Computed values

a-InZnO (In:Zn = 1:2), Zn atom (neighbours O at 1.95, 1.98 and 1.99 Å; H at 1.67 Å; nearest metal Zn at 3.00 Å; 1.67 Å from the defect) at an O vacancy holding one H (charge +1; as H on metal; the missing O was bonded to 1 In and 3 Zn; nearest metals Zn at 1.9 Å, Zn at 2.0 Å, In at 2.3 Å, Zn at 2.6 Å and Zn at 3.4 Å) by LAK on r²SCAN geometries (remark: such values missed their lab check; a learned potential made the glass) => quadrupole coupling C_Q of ⁶⁷Zn -7.7 MHz, field-gradient asymmetry η 0.43
a-GaZnO (Ga:Zn = 1:5), Zn atom (neighbours O at 1.96, 1.97, 2.00 and 2.07 Å; nearest metal Zn at 2.67 Å; 2.36 Å from the defect) at interstitial H (charge +1; as a hydroxyl; nearest metals Zn at 2.4 Å, Zn at 2.4 Å, Zn at 2.5 Å, Zn at 2.5 Å and Zn at 2.7 Å) by LAK on r²SCAN geometries (remark: such values missed their lab check; a learned potential made the glass) => quadrupole coupling C_Q of ⁶⁷Zn -12.6 MHz, field-gradient asymmetry η 0.86
a-GaZnO (Ga:Zn = 1:2), Zn atom (neighbours O at 1.93, 1.95 and 2.02 Å; H at 1.66 Å; nearest metal Zn at 2.92 Å; 1.66 Å from the defect) at an O vacancy holding one H (charge -1; as H on metal; the missing O was bonded to 1 Ga and 2 Zn; nearest metals Zn at 1.4 Å, Ga at 1.6 Å, Zn at 2.3 Å, Zn at 3.2 Å and Zn at 3.3 Å) by HSE06 on r²SCAN geometries (remark: such values missed their lab check; a learned potential made the glass; metals trap two of the electrons, and in HSE06 such forms are almost never as stable as charge +1) => quadrupole coupling C_Q of ⁶⁷Zn -7.3 MHz, field-gradient asymmetry η 0.84
a-InZnO (In:Zn = 1:3), Zn atom (with a share of the trapped electrons; neighbours O at 1.98, 1.98 and 2.00 Å; nearest metal In at 2.82 Å; 3.89 Å from the defect) at interstitial H (charge -1; as a hydroxyl; nearest metals Zn at 2.4 Å, Zn at 2.7 Å, Zn at 2.7 Å, In at 2.8 Å and In at 2.9 Å) by r²SCAN (remark: such values missed their lab check; a learned potential made the glass; it may ionize in a larger cell; metals trap two of the electrons, and in HSE06 such forms are almost never as stable as charge +1; includes a lasting rearrangement of the glass) => quadrupole coupling C_Q of ⁶⁷Zn 20.3 MHz, field-gradient asymmetry η 0.64
a-InZnO (In:Zn = 1:5), Zn atom (bonded to 4 O; 3.19 Å from the defect) at an O vacancy holding one H (charge -1; as H on metal; the missing O was bonded to 2 In and 2 Zn; nearest metals Zn at 1.8 Å, In at 2.3 Å, In at 2.4 Å, Zn at 2.7 Å and Zn at 3.6 Å) by LAK on r²SCAN geometries (remark: such values missed their lab check; a learned potential made the glass; it may ionize in a larger cell; metals trap two of the electrons, and in HSE06 such forms are almost never as stable as charge +1) => quadrupole coupling C_Q of ⁶⁷Zn -18.3 MHz